According to PBE0-D3(BJ), the gas-phase reaction Hf(SMe)4 → Hf(SMe)3 + SMe (remark: not checked against measurements) has a reaction enthalpy for bond cleavage at 298 K of 377.7 kJ mol⁻¹ and a ΔrS(298 K, 1 bar) of 170 J/(mol K). At the ωB97M-V//PBE0-D3(BJ) level, the gas-phase reaction SnF3 → SnF2 + F shows a reaction enthalpy for bond cleavage at 298 K of 254.4 kJ mol⁻¹, a reaction Gibbs energy, ΔrG, at T = 298 K and p = 1 bar of 217 kJ mol⁻¹, a reaction Gibbs energy, ΔrG, at T = 500 K and p = 1 bar of 191 kJ mol⁻¹ and a reaction Gibbs energy, ΔrG, at T = 700 K and p = 1 bar of 166 kJ mol⁻¹. At the ωB97M(2)//PBE0-D3(BJ) level, the gas-phase reaction WF → W + F (remark: a ground state's spin is unsure) shows a reaction enthalpy for bond cleavage at 298 K of 526.7 kJ mol⁻¹. According to CCSD(T)//PBE0-D3(BJ), the gas-phase reaction AlCl2(OH) → AlCl(OH) + Cl (remark: not checked against measurements) has a reaction enthalpy for bond cleavage at 298 K of 486.1 kJ mol⁻¹. At the PBE0-D3(BJ) level, the gas-phase reaction Co(guan)2 → Co(guan) + guan (guan: N,N'-diisopropyl-2-dimethylamidoguanidinato) (remark: not checked against measurements; a ground state's spin is unsure) shows a reaction enthalpy for bond cleavage at 298 K of 407.3 kJ mol⁻¹ and a ΔrS(298 K, 1 bar) of 222 J/(mol K). According to ωB97M(2)//PBE0-D3(BJ), the gas-phase reaction VO(OH)3 → VO(OH)2 + OH (remark: not checked against measurements) has a reaction enthalpy for bond cleavage at 298 K of 413.1 kJ mol⁻¹. According to r2SCAN-D4//PBE0-D3(BJ), the gas-phase reaction Ni(iPr-fmd)2 → Ni(iPr-fmd) + iPr-fmd (iPr-fmd: N,N'-diisopropylformamidinato) (remark: not checked against measurements; a ground state's spin is unsure) has a reaction enthalpy for bond cleavage at 298 K of 354.9 kJ mol⁻¹. At the ωB97M(2)//PBE0-D3(BJ) level, the gas-phase reaction Li(dmp) → Li + dmp (dmp: 3-dimethylaminopropyl) (remark: not checked against measurements) shows a reaction enthalpy for bond cleavage at 298 K of 241.0 kJ mol⁻¹. According to ωB97M(2)//PBE0-D3(BJ), the gas-phase reaction Si(SiH3)Cl3 → Si(SiH3)Cl2 + Cl has a reaction enthalpy for bond cleavage at 298 K of 451.0 kJ mol⁻¹. At the CCSD(T)//PBE0-D3(BJ) level, the gas-phase reaction AlHCl2 → AlCl2 + H (remark: not checked against measurements) shows a reaction enthalpy for bond cleavage at 298 K of 353.7 kJ mol⁻¹. According to CCSD(T)//PBE0-D3(BJ), the gas-phase reaction GeH3Me → GeH3 + Me has a reaction enthalpy for bond cleavage at 298 K of 327.4 kJ mol⁻¹. At the r2SCAN-D4//PBE0-D3(BJ) level, the gas-phase reaction Ge(nacnac)2 → Ge(nacnac) + nacnac (nacnac: N,N'-dimethyl-2,4-pentanediiminato) (remark: not checked against measurements; a ground state's spin is unsure) shows a reaction enthalpy for bond cleavage at 298 K of 126.4 kJ mol⁻¹. At the ωB97M-V//PBE0-D3(BJ) level, the gas-phase reaction AlMe(OMe)2 → AlMe(OMe) + OMe (remark: not checked against measurements) shows a reaction enthalpy for bond cleavage at 298 K of 481.1 kJ mol⁻¹, a reaction Gibbs energy, ΔrG, at T = 298 K and p = 1 bar of 433 kJ mol⁻¹, a reaction Gibbs energy, ΔrG, at T = 500 K and p = 1 bar of 398 kJ mol⁻¹ and a reaction Gibbs energy, ΔrG, at T = 700 K and p = 1 bar of 363 kJ mol⁻¹. At the CCSD(T)//PBE0-D3(BJ) level, the gas-phase reaction As(OtBu)3 → As(OtBu)2 + OtBu (remark: not checked against measurements) shows a reaction enthalpy for bond cleavage at 298 K of 330.8 kJ mol⁻¹. According to ωB97M(2)//PBE0-D3(BJ), the gas-phase reaction AsMe2(iPr) → AsMe2 + iPr has a reaction enthalpy for bond cleavage at 298 K of 261.5 kJ mol⁻¹. According to CCSD(T)//PBE0-D3(BJ), the gas-phase reaction WO2I2 → WO2I + I has a reaction enthalpy for bond cleavage at 298 K of 310.8 kJ mol⁻¹. At the CCSD(T)//PBE0-D3(BJ) level, the gas-phase reaction ZnCl(Me-amd) → Zn(Me-amd) + Cl (Me-amd: N,N'-dimethylacetamidinato) shows a reaction enthalpy for bond cleavage at 298 K of 458.1 kJ mol⁻¹. According to CCSD(T)//PBE0-D3(BJ), the gas-phase reaction GaMe2(hmds) → GaMe2 + hmds (hmds: bis(trimethylsilyl)amido) (remark: not checked against measurements) has a reaction enthalpy for bond cleavage at 298 K of 417.4 kJ mol⁻¹. At the CCSD(T)//PBE0-D3(BJ) level, the gas-phase reaction WF5(OH) → WF4(OH) + F shows a reaction enthalpy for bond cleavage at 298 K of 463.0 kJ mol⁻¹. At the ωB97M-V//PBE0-D3(BJ) level, the gas-phase reaction TiCl3(NMe2) → TiCl2(NMe2) + Cl shows a reaction enthalpy for bond cleavage at 298 K of 383.4 kJ mol⁻¹, a reaction Gibbs energy, ΔrG, at T = 298 K and p = 1 bar of 343 kJ mol⁻¹, a reaction Gibbs energy, ΔrG, at T = 500 K and p = 1 bar of 316 kJ mol⁻¹ and a reaction Gibbs energy, ΔrG, at T = 700 K and p = 1 bar of 288 kJ mol⁻¹. According to CCSD(T)//PBE0-D3(BJ), the gas-phase reaction GeMe2(NH2)2 → GeMe(NH2)2 + Me has a reaction enthalpy for bond cleavage at 298 K of 330.6 kJ mol⁻¹. At the ωB97M(2)//PBE0-D3(BJ) level, the gas-phase reaction GeCl(NH2)3 → Ge(NH2)3 + Cl shows a reaction enthalpy for bond cleavage at 298 K of 417.7 kJ mol⁻¹. At the r2SCAN-D4//PBE0-D3(BJ) level, the gas-phase reaction BCl(NMe2)2 → B(NMe2)2 + Cl (remark: not checked against measurements) shows a reaction enthalpy for bond cleavage at 298 K of 493.4 kJ mol⁻¹. According to PBE0-D3(BJ), the gas-phase reaction SiH3(NH2) → SiH2(NH2) + H has a reaction enthalpy for bond cleavage at 298 K of 358.1 kJ mol⁻¹ and a ΔrS(298 K, 1 bar) of 114 J/(mol K). At the ωB97M-V//PBE0-D3(BJ) level, the gas-phase reaction SbCl3(PMe3) → SbCl3 + PMe3 (remark: not checked against measurements) shows a reaction enthalpy for bond cleavage at 298 K of 50.4 kJ mol⁻¹, a reaction Gibbs energy, ΔrG, at T = 298 K and p = 1 bar of 2 kJ mol⁻¹, a reaction Gibbs energy, ΔrG, at T = 500 K and p = 1 bar of -34 kJ mol⁻¹ and a reaction Gibbs energy, ΔrG, at T = 700 K and p = 1 bar of -69 kJ mol⁻¹. At the CCSD(T)//PBE0-D3(BJ) level, the gas-phase reaction Ca(allyl)2 → Ca(allyl) + allyl (remark: not checked against measurements; the program warned about an electronic state) shows a reaction enthalpy for bond cleavage at 298 K of 249.5 kJ mol⁻¹. According to CCSD(T)//PBE0-D3(BJ), the gas-phase reaction SiH2(thf) → SiH2 + THF (thf: tetrahydrofuran) (remark: not checked against measurements) has a reaction enthalpy for bond cleavage at 298 K of 91.2 kJ mol⁻¹. At the CCSD(T)//PBE0-D3(BJ) level, the gas-phase reaction BMeCl2 → BCl2 + Me (remark: not checked against measurements) shows a reaction enthalpy for bond cleavage at 298 K of 437.9 kJ mol⁻¹. According to ωB97M-V//PBE0-D3(BJ), the gas-phase reaction CoCl3 → CoCl2 + Cl has a reaction enthalpy for bond cleavage at 298 K of 156.4 kJ mol⁻¹, a reaction Gibbs energy, ΔrG, at T = 298 K and p = 1 bar of 123 kJ mol⁻¹, a reaction Gibbs energy, ΔrG, at T = 500 K and p = 1 bar of 100 kJ mol⁻¹ and a reaction Gibbs energy, ΔrG, at T = 700 K and p = 1 bar of 77 kJ mol⁻¹. According to CCSD(T)//PBE0-D3(BJ), the gas-phase reaction Ta(NEt)(OH)3 → Ta(NEt)(OH)2 + OH (remark: not checked against measurements) has a reaction enthalpy for bond cleavage at 298 K of 521.7 kJ mol⁻¹. According to CCSD(T)//PBE0-D3(BJ), the gas-phase reaction Ba(NEt2)2 → Ba(NEt2) + NEt2 (remark: not checked against measurements) has a reaction enthalpy for bond cleavage at 298 K of 264.4 kJ mol⁻¹. At the ωB97M-V//PBE0-D3(BJ) level, the gas-phase reaction Ge(OEt)2 → Ge(OEt) + OEt (remark: not checked against measurements) shows a reaction enthalpy for bond cleavage at 298 K of 381.2 kJ mol⁻¹, a reaction Gibbs energy, ΔrG, at T = 298 K and p = 1 bar of 324 kJ mol⁻¹, a reaction Gibbs energy, ΔrG, at T = 500 K and p = 1 bar of 283 kJ mol⁻¹ and a reaction Gibbs energy, ΔrG, at T = 700 K and p = 1 bar of 243 kJ mol⁻¹.